{"compound": "gaseous SCl⁺", "system": "triplet, cation of: sulfur monochloride", "method": "PBE0-D3(BJ)//ωB97X-D3(BJ)", "remark": "the singlet is spin-contaminated, so the true gap is probably about twice this", "E(singlet) − E(triplet) [eV]": 0.30}
{"compound": "clean α-Al₂O₃(0001)", "system": "surface Al atom (bonded to 3 O, and to Cl of the adsorbate; 0.5 Å above the adsorbate-free surface's top heavy atom) beside reacted SiCl4 (split into Cl3Si (on Al and O) and Cl (on Al)), θ = 0.73 nm⁻²", "method": "r2SCAN+rVV10", "remark": "other products may be lower", "minimum bond distance r_min(Al–O) [angstrom]": 1.75, "largest bond length d(Al–O) [angstrom]": 1.78, "distance from surface Al to the bonded Cl atom of the adsorbate [angstrom]": 2.14}
{"compound": "Cl-passivated Si(100)-2×1 with each dimer atom bonded to one Cl", "system": "reaction MoO2Cl2 → MoO2Cl2(Cl)* (in which the surface's Si-Cl bond parts, with what it took from the surface in brackets), 1.18 nm² supercell, gas pressure 10 Pa", "method": "transition-state theory on rev-vdW-DF2//r2SCAN+rVV10", "remark": "this method missed its lab check on sticking probabilities; the product can fall back, so it assumes a further step that takes 1 s", "lg(r_net / s⁻¹) per site, competing pathways excluded, T = 150 °C": -10.4, "lg(r_net / s⁻¹) per site, competing pathways excluded, T = 250 °C": -11.1, "lg(r_net / s⁻¹) per site, competing pathways excluded, T = 350 °C": -11.6, "lg(r_net / s⁻¹) per site, competing pathways excluded, T = 450 °C": -11.9}
{"compound": "a-InGaZnO₄ at a low density of 5.53 g/cm³", "system": "In atom (bonded to 5 O; 3.61 Å from the defect) at an O vacancy (charge +2; the missing O was bonded to 1 In and 2 Ga; nearest metals In at 2.1 Å, Ga at 2.6 Å, Ga at 2.6 Å, In at 3.3 Å and Zn at 3.4 Å)", "method": "r²SCAN", "remark": "not checked against measurements; a learned potential made the glass; without the cell's charged background, about 0.2 eV higher per unit of positive charge; with the core hole its sign may differ", "In 1s binding energy shift in the initial-state approximation, relative to the In mean in the pristine film [eV]": -0.33, "In 1s BE shift (initial state only, same atom, defective minus pristine) [eV]": -0.04}
{"compound": "Si at the Σ5 (310)[001] symmetric tilt grain boundary in bcc Mo", "system": "substitutional at Mo site, 6.37 solute atoms/nm²", "method": "LAK + Landauer transport", "remark": "the same calculation in r2SCAN missed its lab check on pure metals' clean boundaries; the solute changed the boundary's structure", "solute-induced increase in specific grain boundary resistance [fΩ m²]": 0.57, "specific resistance (resistance × area) [fΩ m²]": 1.27, "1 − T̄ (T̄ = mean electron transmission probability) [%]": 60.1, "ballistic Landauer conductance per unit area [×10¹⁵ S/m²]": 0.4723}
{"compound": "cubic InAs (indium monoarsenide)", "space_group": "F4̄3m", "system": "[110] tensile deformation with full transverse and shear relaxation", "method": "r²SCAN", "relative change in volume ΔV/V_0 under 1% tensile strain [%]": 0.4, "relative change in volume ΔV/V_0 under 2.5% tensile strain [%]": 1.0, "relative change in volume ΔV/V_0 under 5% tensile strain [%]": 2.0, "relative change in volume ΔV/V_0 under 7.5% tensile strain [%]": 2.9, "relative change in volume ΔV/V_0 under 10% tensile strain [%]": 3.7, "relative change in volume ΔV/V_0 under 12.5% tensile strain [%]": 4.3}
{"compound": "aqueous cleavage of the Si-O bond of Si(OSiH3)2(OH)-OSiH3 (a cluster model of SiO2) by water (helped by NH4⁺)", "system": "3 additional explicit water molecules, 1 M etchant, associative mechanism", "method": "LC-ωPBE-D3(BJ)/SMD//B3LYP-D4", "remark": "this method missed its lab check; the change with temperature is unreliable", "log10 of the pseudo-first-order Eyring rate constant per bond in s⁻¹ at 80 °C and 1 mol/L etchant": -2.1}
{"compound": "the reaction acac* + HI* → Hacac* + I* on Ni(111)", "system": "Hacac: acetylacetone (enol), acac: acetylacetonate", "method": "rev-vdW-DF2", "d(I–H) at the transition state for the bond being cleaved [angstrom]": 1.71, "transition-state O–H distance for the bond being formed [angstrom]": 4.39, "transition-state imaginary-mode wavenumber with immobile slab atoms, sign dropped [cm^-1]": 40, "transition-state net Bader charge of the adsorbate [e]": -0.93, "zero-point energy contribution to the forward activation barrier [eV]": -0.03}
{"compound": "m-zirconium(IV) oxide", "system": "C_O–C_O pair, charge -2, at a 4-fold site of O and a 3-fold site of O, C1 symmetry, local vibrational mode: the only one, mainly a stretch of C-C", "method": "PBEsol at r2SCAN's lattice", "remark": "its lab check passed, but had no case like this", "harmonic wavenumber ν̃ [cm^-1]": 1009}
{"compound": "gaseous PtOF⁺", "system": "triplet, cation of: fluorooxoplatinum", "method": "ωB97X-D3(BJ)", "zero-point energy correction [eV]": 0.111}
{"compound": "loss of one H atom from adsorbed CH₃C(C)C(CH)CH₂ to the Ru(101̄5) surface, leaving CH₃C(C)C(C)CH₂* and H*", "method": "RPBE//rev-vdW-DF2", "remark": "not checked against measurements", "ΔE of reaction with adsorbates at infinite separation [eV]": -0.84}
{"compound": "gas-phase reaction Ti(C5Me5)H3 → Ti(C5Me5)H2 + H", "method": "PBE0-D3(BJ)", "r(Ti-H), leaving ligand, reactant geometry [angstrom]": 1.722, "total bond order to the leaving ligand (Wiberg-Mayer analysis)": 0.81, "relaxed force constant of the cleaved bond, before cleavage [N/m]": 156, "q_Bader(leaving ligand) in the reactant [e]": -0.51, "electronic dissociation energy with fragments kept at their geometries in the reactant [kJ mol⁻¹]": 262}
{"compound": "α-quartz SiO2", "space_group": "P3221", "system": "interstitial H, net spin 1 μB at charge 0 and 0 μB at charge -1", "method": "HISS", "remark": "one charge is never the lowest (negative U); one vibration describes it poorly; from an extrapolated curve; such barriers missed their lab check, and real ones can be far lower", "classical h⁺ capture barrier (CCD curve crossing, q_initial = -1) [eV]": 1.98}
{"compound": "gaseous Cr(PF3)", "system": "name: (trifluorophosphine)chromium", "method": "r2SCAN-D4//ωB97X-D3(BJ)", "remark": "not checked against measurements", "vertical ionization potential [eV]": 6.55, "adiabatic ionization potential [eV]": 6.36, "EA (vertical) [eV]": 0.26, "EA_ad [eV]": 0.64, "vertical detachment energy (VDE) of the anion [eV]": 0.73}
{"compound": "GaN (gallium mononitride)", "system": "Sn_Ga–V_Ga pair, total magnetic moment 1 μB for q = -1 and 0 μB for q = -2", "method": "r²SCAN", "remark": "such barriers missed their lab check, and real ones can be far lower", "classical barrier to electron trapping by the defect in charge state -1, from configuration-coordinate curves [eV]": 0.07, "Marcus barrier for electron capture in charge state -1 [eV]": 0.13, "Marcus hole-capture barrier, q = -2 [eV]": 0.54}
{"compound": "reaction Al(CH3CH(CH2)CH3)3* + Ti(N(CH3)2)2Cl2* → Al(CH3CH(CH2)CH3)3Cl* + Ti(N(CH3)2)2Cl* on Al-terminated γ-TiAl(110)", "method": "rev-vdW-DF2", "remark": "this method missed its lab check", "activation energy relative to the separately adsorbed reactants [eV]": 0.54}
{"compound": "amorphous-phase SrTiO₃", "system": "reaction Sr-O + H2O → Sr-OH + H-O of one molecule with one Sr-O bond, for one 2.76 Å bond chosen for a low-energy transition state, attacked Sr bonded to 7 O, leaving O bonded to 2 Ti and 2 Sr at 93°, 95° and 135° to that bond", "method": "r2SCAN+rVV10", "remark": "a learned potential made the glass; other bonds change too; the attacked bond doesn't fully break", "ΔE_ZPE at the TS (vs. free gas + empty glass) [eV]": -0.02, "zero-point contribution to the energy of reaction (referenced to the isolated molecule and pristine glass) [eV]": 0.08}
{"compound": "one Cr atom on free-standing monolayer GaSe with one Se vacancy in the upper face", "method": "HSE06+rVV10 on r2SCAN+rVV10 geometries", "remark": "the same calculation in r2SCAN+rVV10 missed its lab check", "binding strength at the deepest site, measured from the isolated atom (positive if bound) [eV]": 2.53, "energy at the global minimum site vs. adatom on the pristine sheet [eV]": -1.81}
{"compound": "rutile-type TiO₂", "system": "coherent (111) epilayer on RhO₂, C2/m symmetry, axes referred to the ideal rutile cell, a ≤ b", "method": "LDA", "remark": "the same calculation in PBEsol on the r2SCAN+rVV10 structure missed its lab check; its symmetry isn't settled", "high-frequency dielectric constant along a": 7.42, "relative permittivity at optical frequencies for E ∥ b": 7.42, "optical permittivity ε_∞ along c": 8.66}
{"compound": "amorphous In-Zn oxide (In:Zn = 1:2)", "system": "O atom (bonded to 1 In and 3 Zn at 1.95 to 2.32 Å), defect-free, quenched sample 1", "method": "r2SCAN with semicore states", "remark": "such values missed their lab check; a learned potential made the glass", "¹⁷O quadrupolar coupling constant C_Q [MHz]": -1.90}
{"compound": "tetragonal (P42/nmc) ZrO2 with La on 12.5% of the cation sites and compensating vacancies on 3.12% of the O sites, with the dopants filling adjacent cation planes in turn, normal to the polar phase's a axis", "system": "Zr₂₈La₄O₆₂ supercell, zero stress", "method": "r2SCAN+rVV10", "remark": "the tetragonal cell is distorted, and is tetragonal only on average", "ρ [g/cm3]": 6.093}
{"compound": "tetragonal Mo₅Si₃ (pentamolybdenum trisilicide)", "space_group": "I4/mcm", "system": "Siᵢ", "method": "r²SCAN", "remark": "not checked against measurements", "effective formation energy at 300 °C and exact stoichiometry [eV]": 4.94}
{"compound": "cubic Al₂Ca", "space_group": "Fd3̄m", "system": "Clᵢ", "method": "PBEsol + defect scattering theory", "remark": "not checked against measurements", "residual resistivity per atomic percent in the dilute limit [μΩ cm per at.%]": 15.0}
{"compound": "a-InGaZnO (In:Ga:Zn = 5:1:6)", "system": "O atom (bonded to 1 Ga and 3 Zn; 2.72 Å from the defect) at an O vacancy (charge 0; the missing O was bonded to 2 In and 1 Ga; nearest metals Ga at 1.5 Å, In at 1.8 Å, Zn at 3.2 Å, In at 3.3 Å and Zn at 3.4 Å)", "method": "r²SCAN", "remark": "such values missed their lab check; a learned potential made the glass; includes a lasting rearrangement of the glass", "¹⁷O quadrupolar coupling constant C_Q [MHz]": 4.09, "asymmetry parameter of the nuclear quadrupole interaction": 0.45}
{"compound": "baddeleyite-type hafnium(IV) oxide", "system": "In_Hf–V_O pair, O site with Hf coordination number 3 and average bond distance 2.08 Å, supercell moment 1 μB for charge 0, 0 μB for charge -1", "method": "HSE06 + one-dimensional multiphonon theory", "remark": "one charge is never the lowest (negative U); one vibration describes it poorly; the host also self-traps holes; other routes probably dominate; such values missed their lab check badly, and real capture can be far faster", "hole-capture cross section of the -1 charge state at room temperature, direct multiphonon process [cm²]": 5.8e-23, "hole-capture cross section of the -1 charge state at 150 K, direct multiphonon process [cm²]": 4.1e-24, "hole-capture cross section of the -1 charge state at 450 K, direct multiphonon process [cm²]": 7.5e-22, "direct multiphonon hole capture coefficient at room temperature for the defect in charge state -1 [cm³/s]": 3.8e-16, "E_a of the hole-capture cross-section σ_p(T) around 300 K (initial charge state q = -1) [eV]": 0.14}
{"compound": "the gas-phase dissociation HfCl4(NH3) → HfCl3(NH3) + Cl", "method": "ωB97M-V//ωB97X-D3(BJ)", "remark": "not checked against measurements", "energy required to break the bond at T = 0 K [eV]": 5.18}
{"compound": "4H-SiC", "space_group": "P63mc", "system": "Ge on C's site, on the 2b site with 4 Si neighbours at a mean 1.88 Å", "method": "r2SCAN with HSE06 band edges", "remark": "such peaks were too low in GaN", "emission maximum assuming radiative electron capture by a center of charge +1 [eV]": 2.22}
{"compound": "H-adsorbed wurtzite ZnO(101̄0) (8.9 atoms/nm², initially bare)", "system": "A = 1.34 nm² per surface cell", "method": "RPBE//r2SCAN+rVV10", "ΔV_vac relative to the unmodified surface, referenced to the bulk-like potential in the slab interior [eV]": 0.58}
{"compound": "TiN (100), bare", "system": "(benzene)(1,3-cyclohexadiene)ruthenium adsorbed on a full inhibitor layer of acetic acid (bound by AcOH → C2H3O2* + ½ H2; 5.6 per nm²), less one molecule per cell,, 1.78 nm² supercell, gas pressure 10 Pa", "method": "transition-state theory on rev-vdW-DF2//r2SCAN+rVV10", "remark": "not checked against measurements; its electronic state is in doubt; with estimated vibrations", "base-10 logarithm of the equilibrium fractional coverage of the intact adsorbate at 250 °C, without reactions": -6.3}
{"compound": "In₂O₃ with an amorphous structure", "system": "In atom (bonded to 6 O; to 5 O without the defect; 3.47 Å from the defect) at an O vacancy (charge +2; the missing O was bonded to 4 In; nearest metals In at 1.9 Å, In at 2.3 Å, In at 2.6 Å, In at 2.8 Å and In at 3.0 Å)", "method": "HSE06 on r2SCAN geometries", "remark": "such values missed their lab check, which had only other elements; a learned potential made the glass", "C_Q(¹¹⁵In) [MHz]": 334}
{"compound": "single In adatom on a free-standing pristine 1T-HfSe₂ monolayer", "method": "rev-vdW-DF2 on r2SCAN+rVV10 geometries", "remark": "not checked against measurements; may not be converged", "permeation barrier across the sheet, referenced to the landing site [eV]": 4.42}
{"compound": "calcium and hafnium co-doped GaN, hexagonal BN-like polymorph with planarity enforced, 4.17% and 4.17% of cation sites respectively", "system": "fully relaxed Ga₄₄Ca₂Hf₂N₄₈ supercell, one special quasi-random structure", "method": "HSE06 on r2SCAN+rVV10 geometries", "remark": "not checked against measurements", "ΔE relative to wurtzite [meV per formula unit]": 414.9}